First-principles data

r2SCAN+U run on Li3MnFe4O8 (P1) finished: net moment = 0.25 μB/atom